{"formula": "Si_1 on Zr(0001)", "xc": "transition-state theory on RPBE with PBEsol's prefactor", "remark": "the same calculation in r2SCAN+rVV10 missed its lab check on barriers; probably depends on the cell's size; the program warned about an electronic state; the slab's magnetism may be an artefact; the prefactor is assumed, and may be tenfold off", "rate constant kex(25 °C) per path for exchange with a surface atom [s⁻¹]": 11, "rate constant kex(100 °C) per path for exchange with a surface atom [s⁻¹]": 2500, "rate constant kex(250 °C) per path for exchange with a surface atom [s⁻¹]": 1.2e+06, "rate constant kex(400 °C) per path for exchange with a surface atom [s⁻¹]": 3.9e+07}
{"formula": "TS for gas-phase activation of CH3OH by Co(CH2CHCH2)(CO)2 via oxidative addition to form CoH(CH2CHCH2)(CH3O)(CO)2", "case": "singlet-state reaction", "xc": "ωB97X-D3(BJ)", "length of the breaking O–H bond [Å]": 1.58, "MBO of the breaking O–H bond": 0.22, "length of the developing cobalt–oxygen bond [Å]": 1.98, "Co–O Mayer bond order (forming bond)": 0.60, "length of the developing cobalt–hydrogen bond [Å]": 1.45, "Co–H Mayer bond order (forming bond)": 0.63}
{"formula": "gaseous NbCl4(OSiMe3)⁺", "case": "doublet, cation of: tetrachloro(trimethylsiloxo)niobium", "xc": "ωB97X-D3(BJ)", "net Hirshfeld charge on the Nb atom [e]": 0.85, "lowest Hirshfeld partial charge on any Cl atom [e]": -0.06, "most positive Cl net atomic charge by Hirshfeld partitioning [e]": 0.04, "Hirshfeld partial charge on OSiMe3 [e]": 0.19, "unpaired spin population on niobium from Hirshfeld analysis": 0.01, "minimum Hirshfeld spin population on any Cl atom": 0.00}
{"formula": "cubic HfN", "sg": "Fm-3m, no. 225", "case": "vacancy-mediated migration of vanadium, substitutional on the Hf site, paired with V_Hf", "xc": "RPBE on r2SCAN geometries", "magnetic moment of V at the transition state [Bohr magnetons]": 0}
{"formula": "surface step SiI2N(C(CH3)(NCH(CH3)2))(CH(CH3)2)* → SiI2* + iPr-amd* on Ni/Si-terminated NiSi (010) (cell setting b < a < c)", "case": "iPr-amd: N,N'-diisopropylacetamidinate", "xc": "harmonic transition-state theory on r2SCAN+rVV10//rev-vdW-DF2", "remark": "the same calculation in rev-vdW-DF2 missed its lab check on barriers", "log10 of the rate constant of the forward reaction in s⁻¹ at 200 °C": 5.0, "log10 of the rate constant of the forward reaction in s⁻¹ at 300 °C": 6.4, "log10 of the rate constant of the forward reaction in s⁻¹ at 400 °C": 7.4, "log10 of the reverse rate constant in s⁻¹ at 300 °C, per site at unit coverages": -6.2}
{"formula": "hexagonal TaN", "sg": "P-6m2, no. 187", "case": "interstitial lithium atom", "xc": "RPBE on r2SCAN geometries", "remark": "not checked against measurements; a structure wasn't relaxed in its final electronic state", "solution energy of Li relative to bulk Li [eV]": 3.21}
{"formula": "initially bare bixbyite Y2O3(111) surface after replacement of 6.2 O/nm² with Br (2 Br per O replaced)", "case": "1.94 nm² slab cell", "xc": "r2SCAN+rVV10", "remark": "a rebuilt layer, which a real surface needn't reach", "change in the vacuum level from the unmodified surface, with potentials aligned deep in the slab [eV]": 2.44}
{"formula": "hydroxylated monoclinic HfO2(-111) (2.3 terminal and 2.3 bridging OH per nm²) with 0.8 HF per nm² added", "case": "recoil ejection of F from the surface, one trajectory with 8.036 eV imparted along the outward normal to F lying 0.16 Å below the uppermost atom and held to the surface by 1 F-Hf bond, 1.31 nm² surface cell at 0 K", "xc": "r2SCAN molecular dynamics", "strongest attractive force pulling the fluorine atom back towards the surface [eV/Å]": 2.85, "upward displacement of the F atom at maximum force [Å]": 0.54, "zenith angle of the direction of travel as the ejected F clears the surface [deg]": 4, "kinetic energy of the outgoing fluorine atom transverse to the surface normal as it comes free [eV]": 0.02, "kinetic energy in the slab upon escape of the fluorine atom [eV]": 0.16, "Δr_max of the slab atoms as the ejected F comes clear [Å]": 0.27}
{"formula": "Ga dangling-bond site backed by three N and substituted with Mg, near the interface of Si3N4 on the polar orientations of Al0.25Ga0.75N", "case": "interface 1: metal-face Al0.25Ga0.75N(0001)/Si3N4, 0.6 Å into Al0.25Ga0.75N", "xc": "HSE", "remark": "one site in one model; a metastable level; the defect moves or rebonds away from this site; this method missed its lab check", "Fermi level position above the Al0.25Ga0.75N VBM where the stable charge state changes between -1 and -2 [eV]": 3.10}
{"formula": "glassy GeSe", "case": "reaction Ge-Se + CH3OH → Ge-OCH3 + H-Se of one molecule with one Ge-Se bond, for one 2.36 Å Ge–Se bond chosen for its low-energy transition state, attacked Ge coordinated by 4 Se, leaving Se by 2 Ge, Ge–Se–Ge angle 97°", "xc": "transition-state theory on r2SCAN+rVV10", "remark": "not checked against measurements; a learned potential made the glass; may be several orders of magnitude too high; a higher saddle may lie on the way; no tunnelling or back reaction", "log10(k/s⁻¹) at 25 °C, with the molecule already next to the bond": -6.8, "log₁₀ of the pseudo-first-order rate constant per bond in s⁻¹, in equilibrium with gas at 1 bar and 25 °C": -6.8}
{"formula": "amorphous indium zinc oxide with an atomic In:Zn ratio of 1:5", "case": "O atom (bonded to 1 In and 3 Zn; 3.65 Å from the defect) at interstitial H (charge -1; as H on metal; nearest metals Zn at 1.7 Å, Zn at 1.7 Å, Zn at 2.9 Å, Zn at 3.1 Å and Zn at 3.2 Å)", "xc": "HSE06 on r2SCAN geometries", "remark": "such values missed their lab check; a learned potential made the glass; usually not the lowest form at this charge", "nuclear quadrupole coupling constant C_Q of ¹⁷O [MHz]": -2.71}
{"formula": "GdScO3 (perovskite)", "case": "film orientation: (111), biaxial strain: -2%, SG: P21/c", "xc": "GGA-PBEsol", "remark": "not checked against measurements", "lowest optical phonon frequency ω(Γ) for the 20-atom cell with no LO-TO correction [cm⁻¹]": 81, "highest optical phonon frequency at q = 0 (20-atom cell, no non-analytical correction) [cm⁻¹]": 674}
{"formula": "bare Al(111) surface", "case": "C atom (in C5H5Ru; bonded to H, 2 C and Ru; one of 5 alike) of the adsorbed product of the step RuCp2 → Ru(C5H5)* + C5H5*, θ = 0.91 nm⁻²", "xc": "r2SCAN on r2SCAN+rVV10 geometries", "remark": "the product may have lower forms", "Q_Bader of C (ground state) [e]": -0.12, "C Bader charge (core-hole state, incl. hole charge) [e]": -1.24, "ΔN_Bader of the adsorbate (core-hole state minus ground state, overestimates charge transfer)": 0.78, "initial-state C 1s CLS range over like atoms (max − min) [eV]": 0.07}
{"formula": "AlAs", "sg": "F-43m", "case": "in uniaxial strain normal to (111), lateral lattice held", "xc": "r²SCAN", "P-wave modulus M at small strain [GPa]": 154}
{"formula": "freestanding ZrO2 membrane with (111) faces and 6 cation layers, derived from the polar oIII polymorph (Pca2_1)", "case": "Ps ∥ c, OH⁻-covered positive face and H⁺-covered negative face (1 each), 2 Gd on Zr and 1 V_O per 46 Å² cell, dopants in the middle layers", "xc": "r2SCAN+rVV10", "remark": "not checked against measurements; the doped film is only metastable", "average bond-vector distortion on doping, cation layer 1 counted from the P⁺ face [Å]": 0.03, "average bond-vector distortion on doping, cation layer 2 counted from the P⁺ face [Å]": 0.14, "average bond-vector distortion on doping, cation layer 3 counted from the P⁺ face [Å]": 0.62, "average bond-vector distortion on doping, cation layer 4 counted from the P⁺ face [Å]": 0.49, "average bond-vector distortion on doping, cation layer 5 counted from the P⁺ face [Å]": 0.23, "average bond-vector distortion on doping, cation layer 6 counted from the P⁺ face [Å]": 0.10}
{"formula": "amorphous indium zinc oxide with an atomic In:Zn ratio of 5:1", "case": "O atom (bonded to 3 In and 1 Zn; 3.15 Å from the defect) at an O vacancy (charge +2; the missing O was bonded to 1 In and 2 Zn; nearest metals Zn at 2.0 Å, Zn at 2.1 Å, In at 2.3 Å, Zn at 3.2 Å and In at 3.6 Å)", "xc": "LAK on r2SCAN geometries", "remark": "such values missed their lab check; a learned potential made the glass", "nuclear quadrupole coupling constant C_Q of ¹⁷O [MHz]": 4.79}
{"formula": "monoclinic ZrO2", "sg": "P21/c", "case": "S on O's site, charge -1, spin 1/2, on the O site with 3 Zr at a mean 2.09 Å, about C1 symmetry, nucleus: Zr with 7 O at 2.03 to 2.32 Å, 4.0 Å from the atom with the most spin", "xc": "PBEsol on HSE06 geometries", "remark": "hardly checked against measurements for such a metal; the orbital term is left out, and may be large; the isotropic part lacks core polarization", "b(⁹¹Zr) (axial hf coupling, A∥ = a + 2b) [MHz]": 1.31}
{"formula": "freestanding Hf0.5Zr0.5O2 membrane with (010) faces and 2 cation layers, derived from the polar oIII polymorph (Pca2_1)", "case": "polarization along the c axis, alternating Hf/Zr layers, coverage of 2 H2O per 27 Å² on each surface", "xc": "HSE06 on r2SCAN+rVV10 geometries", "remark": "not checked against measurements", "relative energy (references: bulk monoclinic P21/c and free H2O, 0 K) [meV per cation]": 19.3}
{"formula": "amorphous SiO2 with a surface OH density of 4.1 nm⁻²", "case": "band of the antisymmetric Si-O stretch of O bonded to two Si (mixed with the rock of CH3 bonded to N; one mode per cell) at the reacting site after the step O-H* + SiMe3(NMe2) → O-SiMe2(NMe2)* + CH4, 1.5 nm² per periodic cell", "xc": "r2SCAN+rVV10", "remark": "one small patch, and a learned potential made the glass; noisy force constants; the product may have lower forms", "contribution of the assigned motion to the band [%]": 72}
{"formula": "clean C54 TiSi2(001) surface", "case": "surface Ti atom (bonded to 8 Si, and to O and C of the adsorbate; level with the adsorbate-free surface's top heavy atom) beside intact adsorbed Mo(CO)6, θ = 0.64 nm⁻²", "xc": "r2SCAN ΔSCF on r2SCAN+rVV10 geometries", "remark": "its lab check passed, but had no case like this; the thin slab distorts; the surface is metastable, as it has a lower form; its calibration, in a metal, may not carry over; at best metastable, as a reacted form is lower", "binding energy of the Ti 2p3/2 photoemission line (zero at the Fermi level, calibrated using one measured line) [eV]": 453.92}
{"formula": "F⁻-assisted H2O2 oxidation of the Si–H bond in SiH3-H in water", "case": "3 extra explicit H2O, preassociated etchant at 1 mol/L, multistep oxidation", "xc": "ωB97M-V/SMD//B3LYP-D4", "remark": "this method missed its lab check", "ΔE‡_elec(gas) contribution to ΔG‡ (25 °C) [kJ/mol]": 45.0, "ΔΔG‡_solv (continuum model, 25 °C) [kJ/mol]": 46.7, "ZPE part of the Gibbs barrier (25 °C) [kJ/mol]": -6.6, "thermal enthalpy contribution to the Gibbs free energy of activation at 25 °C [kJ/mol]": -0.5, "entropic barrier −TΔS‡ at 25 °C [kJ/mol]": 39.0}
{"formula": "isolated Bi adatom on the bare GaN(10-10) surface", "xc": "HSE06//r2SCAN+rVV10", "remark": "the same calculation in r2SCAN+rVV10 missed its lab check on barriers; assumes that the spin changes freely along the path", "adatom migration barrier for hopping in the most favourable direction [eV]": 0.871, "adatom migration barrier for hopping in the second most favorable direction [eV]": 1.472}
{"formula": "SiH3Cl* dissociation into SiH3* and Cl* on Si-terminated TaSi2(10-12) with 6.5 preadsorbed I atoms per nm²", "case": "slab cell with a surface area of 1.53 nm²", "xc": "optB88-vdW//rev-vdW-DF2", "remark": "the same calculation in rev-vdW-DF2 missed its lab check on clean surfaces' barriers; the barrier may be far too high, as the path may not begin at the reactant's lowest pose; the surface itself rearranges; the search may have missed a lower arrangement of the layer; it binds differently on the clean surface", "transition-state destabilization relative to the clean surface, both energies referenced to the gas (positive = less stable) [eV]": 2.07}
{"formula": "wurtzite AlN", "case": "sulfur-hafnium pair (S_N–Hf_Al), charge +1, spin 1/2, about Cs symmetry, nucleus: S with 3 Al at 2.21 Å and 1 Hf at 2.41 Å, part of the defect, 2.41 Å from the atom with the most spin", "xc": "PBEsol on HSE06 geometries", "e²Qq/h of ³³S [MHz]": 1.79, "N↑ − N↓ in the atom's Voronoi cell [electrons]": 0.082}
{"formula": "orthorhombic Pd3Be", "sg": "Cmcm, no. 63", "xc": "GGA-PBEsol", "remark": "not checked against measurements", "squared Drude plasma frequency (ħω_p)² along a [eV²]": 37.0, "squared Drude plasma frequency (ħω_p)² along b [eV²]": 22.7, "ħ²ω_p² (Drude, E ∥ c) [eV²]": 17.5}
{"formula": "amorphous InGaZnO4 with a surface OH density of 6.9 nm⁻²", "case": "band of the umbrella of CH3 bonded to C (mixed with the wag of CH2 bonded to C and N; 2 modes per cell) at the reacting site before the step O-H* + O-SiH2(NEt2)* → (O)2SiH2* + HNEt2 (earlier: SiH2(NEt2)2 binds at O-H and loses NEt2 as HNEt2), 1.2 nm² per periodic cell", "xc": "rev-vdW-DF2", "remark": "such values missed their lab check in r2SCAN+rVV10; one small patch, and a learned potential made the glass", "intensity-weighted mean harmonic frequency [cm⁻¹]": 1357}
{"formula": "amorphous indium gallium zinc oxide with an atomic ratio of In:Ga:Zn = 4:2:3", "case": "O atom (bonded to 3 In; 2.69 Å from the defect) at an O vacancy holding one H (charge -1; as H on metal; the missing O was bonded to 1 In, 1 Ga and 2 Zn; nearest metals Zn at 1.6 Å, Ga at 1.7 Å, Zn at 2.0 Å, In at 2.6 Å and Zn at 3.2 Å)", "xc": "r²SCAN", "remark": "not checked against measurements; a learned potential made the glass; it may ionize in a larger cell; metals trap two of the electrons, and in HSE06 such forms are almost never as stable as charge +1; without the cell's charged background, about 0.2 eV higher per unit of positive charge; with the core hole its sign may differ", "initial-state O 1s binding energy relative to the average for oxygen in the defect-free film [eV]": 0.08, "ΔEB(O 1s, initial state) with respect to the same site in the defect-free cell [eV]": -0.17}
{"formula": "reaction Ir(C2H4)2(acac)* → Ir(C2H4)(acac)* + C2H4* on Ir(100)", "case": "acac: acetylacetonate", "xc": "harmonic transition-state theory on rev-vdW-DF2", "remark": "this method missed its lab check on barriers; it probably has a faster way to split", "log10 of the rate constant of the forward reaction in s⁻¹ at 200 °C": 11.7, "log10 of the rate constant of the forward reaction in s⁻¹ at 300 °C": 12.0, "log10 of the rate constant of the forward reaction in s⁻¹ at 400 °C": 12.2, "log10 of the reverse rate constant in s⁻¹ at 300 °C, per site at unit coverages": 0.5, "log10 of the reactive sticking coefficient at 300 °C": 0.0}
{"formula": "SiH3CH3* dissociation into SiH2CH3* and H* on Si-terminated NbSi2(10-12) with 16.3 preadsorbed F atoms per nm²", "case": "slab cell with a surface area of 1.53 nm²", "xc": "rev-vdW-DF2", "remark": "the layer has a lower arrangement that the search missed; the surface itself rearranges; the layer rearranges into a higher form than its reference, and a lower one may exist; may include a further rebuilding of the surface", "breaking Si-H bond distance at the TS [Å]": 2.05, "abs(ν_imag) at the TS, rigid slab [cm⁻¹]": 386, "net Bader charge on the adsorbate in the activated complex [e]": -0.04, "ZPE correction to the forward barrier [eV]": -0.03}
{"formula": "amorphous In-Ga-Zn oxide (In:Ga:Zn = 4:1:1)", "case": "O atom (bonded to 2 In and 1 Ga; 2.47 Å from the defect) at interstitial H (charge +1; as a hydroxyl; nearest metals In at 2.6 Å, In at 2.7 Å, In at 2.7 Å, In at 3.0 Å and In at 3.1 Å)", "xc": "HSE06 on r2SCAN geometries", "remark": "such values missed their lab check; a learned potential made the glass", "nuclear quadrupole coupling constant C_Q of ¹⁷O [MHz]": 3.60}
{"formula": "reaction CoCp2* + O* → Co(Cp)* + cyclo[CH(O)CHCHCHCH]* on Co(0001)", "xc": "harmonic transition-state theory on rev-vdW-DF2", "remark": "this method missed its lab check on barriers; only an estimate, as no saddle converged", "common logarithm of the rate constant of the forward reaction in s⁻¹ per site, at 200 °C and unit coverages": 0.8, "common logarithm of the rate constant of the forward reaction in s⁻¹ per site, at 300 °C and unit coverages": 2.8, "common logarithm of the rate constant of the forward reaction in s⁻¹ per site, at 400 °C and unit coverages": 4.2, "log10 of the reverse rate constant in s⁻¹ at 300 °C, per site at unit coverages": -0.6}
{"formula": "amorphous indium gallium zinc oxide with an atomic ratio of In:Ga:Zn = 1:3:2", "case": "O atom (bonded to 2 Ga and 1 Zn; 2.87 Å from the defect) at an O vacancy holding two H (charge 0; as two H on metals; the missing O was bonded to 2 Ga and 2 Zn; nearest metals Zn at 1.9 Å, Ga at 2.0 Å, Ga at 2.1 Å, Zn at 2.4 Å and Zn at 3.4 Å)", "xc": "r²SCAN", "remark": "not checked against measurements; a learned potential made the glass; with the core hole its sign may differ", "initial-state O 1s binding energy relative to the average for oxygen in the defect-free film [eV]": 0.27, "ΔEB(O 1s, initial state) with respect to the same site in the defect-free cell [eV]": 0.03}